DFT results

TaNbC (P3m1)
functional: DFT (PBE)
unit cell dimension a: 3.129 Å
lattice parameter c: 4.975 Å

MoWTe₄, two-dimensional structure
functional: DFT (PBE)
unit cell dimension a: 3.476 Å
b lattice parameter: 6.331 Å
mean nearest-neighbour distance: 2.748 Å
thickness d from the bottommost to the topmost atom: 4.153 Å
mean interatomic distance between molybdenum and its 8 nearest neighbouring atoms: 2.798 Å
mean interatomic distance between tungsten and its 8 nearest neighbouring atoms: 2.795 Å

cubic LuCu₅ (F-43m), Fe-on-Cu substitution (FeCu) (16-fold site), substituted fraction x = 1/20
functional: DFT (PBE)
unit cell dimension a: 7.000 Å
average nearest-neighbor distance at the 16-coordinate dopant site: 2.925 Å
ΔV_atom/V_atom: 0.209 %

tetragonal ZrFePdSi₂ (I-4m2)
functional: DFT (PBE)
unit cell dimension a: 3.860 Å
lattice parameter c: 9.966 Å

orthorhombic CdHgSTe (Pmm2), Sb-on-Cd substitution (SbCd), substituted fraction x = 1/8
functional: DFT (PBE)
unit cell dimension a: 4.549 Å
b lattice parameter: 4.459 Å
lattice parameter c: 6.255 Å
average nearest-neighbor distance at the 4-coordinate dopant site: 2.836 Å
ΔV_atom/V_atom: 1.158 %

hexagonal MoRuN₂ (P6₃/mmc), Sn-on-Mo substitution (SnMo), x_Sn = 12.5%
functional: DFT (PBE)
unit cell dimension a: 2.904 Å
lattice parameter c: 11.34 Å
average nearest-neighbor distance at the 6-coordinate dopant site: 2.384 Å
ΔV_atom/V_atom: 3.476 %

trigonal MgZn₅O₆ (P3m1)
functional: DFT (PBE)
unit cell dimension a: 3.272 Å
lattice parameter c: 15.99 Å

trigonal YTiZr₂ (P3m1), Lu-on-Zr substitution (LuZr) (site 2 of 6), x_Lu = 4.17%
functional: DFT (PBE)
unit cell dimension a: 3.262 Å
lattice parameter c: 31.01 Å
average nearest-neighbor distance at the 12-coordinate dopant site: 3.178 Å
ΔV_atom/V_atom: 0.415 %